DFT results

At the DFT (r2SCAN) level, SnVRh2 (112) (I4/mmm, no. 139) (remark: on (112), with the saddle 0.21 eV below the gas) shows a dissociative adsorption barrier of gas-phase H2O (r2SCAN) of 0.00 eV.
At the DFT (r2SCAN) level, Ni2ZrGdAs2 (P63/mmc, no. 194) (remark: the magnetic order is undecided) shows a net magnetization of 0.00 μ_B/atom.
According to DFT (r2SCAN), CuPt2Ta (Pmmn, no. 59) has a compression modulus of 255 GPa.
At the r²SCAN+rVV10 level, BiPb2La4 (I-42d, no. 122) shows a compression modulus of 51 GPa.
At the r²SCANh level, Sn16O31S (Cm, no. 8) (spin polarisation off) shows an enthalpy of formation of -1.77 eV per atom.
At the DFT (r2SCAN) level, Mg2ZnS3 (Cmc21) (gap: HSE06, wavelength: 589, thickness: 500) shows a calculated Kane energy at the minimum direct band gap of 3.91 eV.
At the r²SCAN+rVV10 level, Ga3Rb (I-4m2, no. 119) shows an average volume per atom of 24.2 Å3/atom.
At the DFT (r2SCAN) level, Ga8Co2Mn (Cmmm, no. 65) shows a shear modulus of 54 GPa and an elastic modulus (E) of 135 GPa.
According to the study of doping limits (r²SCAN+rVV10, against HSE06's band edges), Na2KSb (Fm-3m, no. 225) has an n-type doping limit below the conduction band minimum of 0.41 eV and a lowest Fermi level attainable by p-type doping, referenced to the VBM of -0.59 eV.
According to DFT (r2SCAN), Mo3Er2Si4 (P21/c, no. 14) has an enthalpy of formation of -0.72 eV per atom.
According to DFT (r2SCAN), CsCl-type AgLi (211) has a surface energy γ of 0.78 J/m².
At the DFT (r2SCAN) level, GaInZn4O7 (11-21) (P63/mmc, no. 194) shows a surface energy γ of 1.27 J/m².